Calculated properties

compound & case & method & remark & total electron ionization cross section at 10 eV [Å²] & total electron ionization cross section at 12 eV [Å²] & total electron ionization cross section at 15 eV [Å²] & total electron ionization cross section at 20 eV [Å²] & total electron ionization cross section at 30 eV [Å²] & total electron ionization cross section at 50 eV [Å²] \\
\hline
gaseous SnMeF & name: fluoro(methyl)tin & binary-encounter-Bethe (BEB) theory on G0W0 levels//ωB97X-D3(BJ) & not checked against measurements & 0.197 & 0.603 & 1.47 & 3.43 & 6.04 & 8.03 \\
gaseous Zr(OEt)4 & name: tetraethoxozirconium & binary-encounter-Bethe (BEB) theory on G0W0 levels//ωB97X-D3(BJ) & not checked against measurements & 0.0692 & 1.29 & 4.55 & 12.3 & 23.6 & 33.4 \\